Simulation summary

When a pair made of a Nb-for-Hf substitution and an Y-for-Hf substitution in monoclinic HfO2 in P2_1/c, No. 14 (charge +1, spin 1/2, about C1 symmetry, nucleus: O with 1 Nb at 1.88 Å, 1 Hf at 2.20 Å and 1 Y at 2.23 Å, 2.88 Å from the atom with the most spin) is calculated with HSE, the ¹⁷O principal hyperfine coupling constant (smallest in magnitude) is -0.30 MHz, the principal component of A(¹⁷O) with the second-largest magnitude is -0.58 MHz, the principal component of A(¹⁷O) with the largest absolute value is -10.3 MHz and the core contribution to the ¹⁷O Fermi contact term is 2.65 MHz.